Computed values

Calculations on Y$_5$AgAl$_2$ (space group I4/mcm) with DFT (r2SCAN) yield a mean Bader basin volume V$_{Bader}$ of Y of 21.1 Å³, a mean Bader basin volume V$_{Bader}$ of Ag of 42.8 Å³ and a mean Bader basin volume V$_{Bader}$ of Al of 34.6 Å³.

Calculations on Zr$_6$C$_2$NSe$_3$ (space group C2/m) with DFT (r2SCAN) yield a mean Bader basin volume V$_{Bader}$ of Zr of 13.3 Å³, a mean Bader basin volume V$_{Bader}$ of C of 15.2 Å³, a mean Bader basin volume V$_{Bader}$ of N of 13.6 Å³ and a mean Bader basin volume V$_{Bader}$ of Se of 24.6 Å³.